DFT results

At the LDA level, rhombohedral Pb3SnTe4 (No. 166) (remark: doubtful) shows a mh* (harmonic average over directions) of 0.082 m0. At the GFN1-xTB (tight binding) level, tetragonal AlB4N5 (No. 82) shows a mh* (harmonic average over directions) of 0.868 m0, a Hill shear modulus of 217.5 GPa, an E_VRH of 524.9 GPa, an elastic modulus C11 of 555.4 GPa and an elastic modulus C12 of 147.1 GPa. At the TASK level, tetragonal NaIn3As2Te2 (No. 115) (remark: doubtful) shows a mh* (harmonic average over directions) of 0.466 m0. At the r2SCAN-L level, triclinic CsSiS3 (No. 2) shows a mh* (harmonic average over directions) of 1.658 m0.